First-principles data

crystal & method & remark & result \\
\hline
RbNdS2(0001) grown on MgB4(100), fit 2 & r2SCAN+rVV10 & - & work of separation (WoS) 0.543 J m⁻²; closest atomic contact across the interface 2.72 Å; interface dipole potential -3.22 eV \\
Im-3m W(110) on Pm-3m SrTl(110) & r2SCAN+rVV10 & - & work of separation (WoS) 2.29 J m⁻²; closest atomic contact across the interface 2.87 Å; work function of W minus that of SrTl 1.53 eV \\
Te(10-10) grown on PbClF(001) & r2SCAN+rVV10 & - & work of separation (WoS) 0.216 J m⁻²; closest atomic contact across the interface 3.38 Å; interface dipole potential -0.0629 eV \\
Nb(110) grown on LaN(100), fit 2 & r2SCAN+rVV10 & this method failed a lab check: work of separation & work of separation (WoS) 2.09 J m⁻² \\
Au(110) grown on Mo3Al2C(110) & r2SCAN+rVV10 & - & work of separation (WoS) 3.64 J m⁻²; closest atomic contact across the interface 2.45 Å; work function of Au minus that of Mo3Al2C 0.852 eV \\
YGe3(010) grown on ZrIr3(100), fit 3 & r2SCAN+rVV10 & - & work of separation (WoS) 4.43 J m⁻²; closest atomic contact across the interface 2.42 Å; work function of YGe3 minus that of ZrIr3 -0.487 eV \\
Fd-3m LaRu2(111) on Fm-3m Ag(111) & r2SCAN+rVV10 & - & work of separation (WoS) 2.03 J m⁻²; closest atomic contact across the interface 2.77 Å; work function of LaRu2 minus that of Ag -1.71 eV \\
hexagonal Co(10-10) grown on Sc2Si2O7(110) & r2SCAN+rVV10 & this method failed a lab check: work of separation & work of separation (WoS) 1.04 J m⁻² \\
TiGe2(010) grown on In(101) & r2SCAN+rVV10 & - & work of separation (WoS) 1.43 J m⁻²; closest atomic contact across the interface 2.76 Å; work function of TiGe2 minus that of In 0.643 eV \\
VN(100) grown on SrMg2N2(10-11) & r2SCAN+rVV10 & this method failed a lab check: work of separation & work of separation (WoS) 1.12 J m⁻² \\
SrF2(111) grown on t-HfO2(101) & r2SCAN+rVV10 & - & work of separation (WoS) 1.09 J m⁻²; closest atomic contact across the interface 2.09 Å; interface dipole potential -1.31 eV \\
GeSe(100) grown on La2Pd2O5(111) & r2SCAN+rVV10 & - & work of separation (WoS) 1.23 J m⁻²; closest atomic contact across the interface 1.75 Å; interface dipole potential 0.690 eV \\